hexagonal B1 Ba1 Be2 F3 O3 (P63)
functional: DFT (r2SCAN)
ab-plane hole mass: 3.4 m₀